Calculated properties

| Compound | Symmetry | Method | Result |
|---|---|---|---|
| Al₃IrY₃Si₂ | P-62m | DFT (r2SCAN) | yttrium 4d occupation number per atom 2.2; centre of gravity of the occupied Y 4d states with respect to the Fermi energy -2.83 eV; iridium 5d occupation number per atom 8.1; centre of gravity of the occupied Ir 5d states with respect to the Fermi energy -3.21 eV; aluminum 3p occupation number per atom 2.2; centre of gravity of the occupied Al 3p states with respect to the Fermi energy -3.75 eV |
| CaPd6Pt6 | Immm | DFT (r2SCAN) | palladium 4d occupation number per atom 9.3; centre of gravity of the occupied Pd 4d states with respect to the Fermi energy -2.39 eV; platinum 5d occupation number per atom 8.9; centre of gravity of the occupied Pt 5d states with respect to the Fermi energy -3.34 eV |
| CuRh₂Ta | P4/mmm | DFT (r2SCAN) | tantalum 5d occupation number per atom 3.8; centre of gravity of the occupied Ta 5d states with respect to the Fermi energy -4.01 eV; rhodium 4d occupation number per atom 8.3; centre of gravity of the occupied Rh 4d states with respect to the Fermi energy -3.44 eV; copper 3d occupation number per atom 9.7; centre of gravity of the occupied Cu 3d states with respect to the Fermi energy -3.41 eV |
| CuZn₃O₉P₂ | C2/m | DFT (r2SCAN) | copper 3d occupation number per atom 9.2; occupied Cu 3d band center relative to the valence band maximum -1.91 eV; zinc 3d occupation number per atom 9.9; occupied Zn 3d band center relative to the valence band maximum -4.67 eV; phosphorus 3p occupation number per atom 1.0; occupied P 3p band center relative to the valence band maximum -6.04 eV |
| Na4Hf2Ge3O12 | R-3c | DFT (r2SCAN) | oxygen 2p occupation number per atom 5.1; occupied O 2p band center relative to the valence band maximum -1.87 eV |
| CoTiLiGe | F-43m | DFT (r2SCAN) | germanium 4p occupation number per atom 3.5; occupied Ge 4p band center relative to the valence band maximum -3.17 eV |
| ordered Ti₂In₀.₅Ga₀.₅N | P-6m2 | DFT (r2SCAN) | gallium 4s occupation number per atom 1.2; centre of gravity of the occupied Ga 4s states with respect to the Fermi energy -6.37 eV; gallium 4p occupation number per atom 2.3; centre of gravity of the occupied Ga 4p states with respect to the Fermi energy -2.96 eV; nitrogen 2p occupation number per atom 4.1; centre of gravity of the occupied N 2p states with respect to the Fermi energy -5.65 eV |
| MnTcSrP₂ | I-4m2 | DFT (r2SCAN) | technetium 4d occupation number per atom 6.4; centre of gravity of the occupied Tc 4d states with respect to the Fermi energy -2.84 eV; manganese 3d occupation number per atom 5.8; centre of gravity of the occupied Mn 3d states with respect to the Fermi energy -3.01 eV; phosphorus 3p occupation number per atom 4.0; centre of gravity of the occupied P 3p states with respect to the Fermi energy -4.21 eV |
| Mn₂VB₄ | Immm | DFT (r2SCAN) | vanadium 3d occupation number per atom 3.9; centre of gravity of the occupied V 3d states with respect to the Fermi energy -3.20 eV; manganese 3d occupation number per atom 5.8; centre of gravity of the occupied Mn 3d states with respect to the Fermi energy -2.76 eV; boron 2p occupation number per atom 2.6; centre of gravity of the occupied B 2p states with respect to the Fermi energy -5.62 eV |
| SnAlAu₅ | C2/c | DFT (r2SCAN) | tin 5p occupation number per atom 2.6; centre of gravity of the occupied Sn 5p states with respect to the Fermi energy -4.00 eV |
| Ag₂BaSiTe₃Se | P1 | r2SCAN+rVV10 | silver 4d occupation number per atom 9.9; occupied Ag 4d band center relative to the valence band maximum -4.71 eV; barium 5p occupation number per atom 6.0; occupied Ba 5p band center relative to the valence band maximum -14.26 eV; silicon 3p occupation number per atom 2.4; tellurium 5s occupation number per atom 1.8 |
| LiGe₃SbTe₅ | R3m | r2SCAN+rVV10 | germanium 4s occupation number per atom 1.9; occupied Ge 4s band center relative to the valence band maximum -7.37 eV; germanium 4p occupation number per atom 2.2; antimony 5s occupation number per atom 1.9; occupied Sb 5s band center relative to the valence band maximum -8.82 eV; antimony 5p occupation number per atom 2.7 |
| Ag₂Ba₂SeSF₂ | P4mm | DFT (r2SCAN) | sulfur 3p occupation number per atom 5.2; occupied S 3p band center relative to the valence band maximum -2.28 eV; fluorine 2p occupation number per atom 5.7; occupied F 2p band center relative to the valence band maximum -4.83 eV |
| Al₅Co₄Si | C2/m | DFT (r2SCAN) | cobalt 3d occupation number per atom 8.1; centre of gravity of the occupied Co 3d states with respect to the Fermi energy -1.77 eV; aluminum 3p occupation number per atom 2.2; centre of gravity of the occupied Al 3p states with respect to the Fermi energy -3.81 eV; silicon 3p occupation number per atom 2.8; centre of gravity of the occupied Si 3p states with respect to the Fermi energy -4.48 eV |
| ZnMnSnO4 | P4122 | r2SCAN+U | tin 5p occupation number per atom 0.9; occupied Sn 5p band center relative to the valence band maximum -5.33 eV; oxygen 2p occupation number per atom 5.2; occupied O 2p band center relative to the valence band maximum -3.89 eV |
| TiInCs₂I₆ | C2/m | r2SCAN+U+rVV10 | cesium 5p occupation number per atom 6.0; occupied Cs 5p band center relative to the valence band maximum -8.23 eV; indium 5s occupation number per atom 1.9; occupied In 5s band center relative to the valence band maximum -2.84 eV; indium 5p occupation number per atom 1.1; titanium 3d occupation number per atom 2.5 |